First-principles data

lithium hexafluorohafnate (P-31m) by DD-PBE0 => computed minimum vertical band gap 13.01 eV
YHf2NbO8 (I-4) by r²SCAN => volume 12 Å3/atom
titanium disulphide (P6_3mc), (0001)-plane biaxial strain: +2.4% by HSE12 => computed minimum vertical band gap 1.528 eV
Sr2PdCuN (P4/mmm) by GGA-PBEsol => D(E) averaged from about 0.2 eV below to about 0.2 eV above E_F 0.268 states/eV per atom, G_VRH 37.26 GPa, VRH-averaged elastic modulus E 94.73 GPa, C11 124.5 GPa, C12 30.78 GPa, C13 31.39 GPa
ordered Mg0.5Cd0.5Sc4Zr (I4/mmm), (110)-plane biaxial strain: -0.8% by DFT-LDA => D(E) averaged from about 0.4 eV below to about 0.4 eV above E_F 1.454 states/eV per atom
ordered In0.2Ga0.2Al0.6N (R3m) by PET-OMAD-S (machine-learned potential) => bulk elastic modulus 176 GPa
Hf3Co3Ni3In2Ga (Imm2) by GGA-PBEsol => D(E) averaged from about 0.4 eV below to about 0.4 eV above E_F 0.792 states/eV per atom, spin polarization near the Fermi level -2.66 %, largest local magnetic moment (spin contribution) 0.391 Bohr magnetons, energy relative to the composition-weighted average of HfCoNiIn and HfCoNiGa in their F-43m forms 4.578 meV atom⁻¹
MgAg2SnTe4 (I-4) by HSE => computed minimum vertical band gap 1.131 eV
ordered HfS0.5SeTe0.5 (P3m1), -0.75% [11-20] uniaxial strain by HSE06+D3(BJ) => D(E) averaged from about 0.2 eV below to about 0.2 eV above E_F 0.147 states/eV per atom, strain energy E_s 0.502 meV atom⁻¹, axial stress under uniaxial loading (tensile positive) -0.907 GPa
NiSi2 (Fm-3m) by LAK => D(E) averaged from about 0.4 eV below to about 0.4 eV above E_F 0.265 states/eV per atom
CuGa2Te4 (P-42m) by GGA-PBEsol => C33 53.96 GPa, C44 23.46 GPa, polycrystalline Poisson's ratio ν (Hill average) 0.319, longitudinal sound velocity v_l (polycrystalline) 3.182 km s⁻¹, v_t (polycrystal) 1.642 km s⁻¹, Debye temperature derived from elastic moduli 179.4 K
VHfTaC3 (Imm2) by HSEsol => computed energy gap 0.0 eV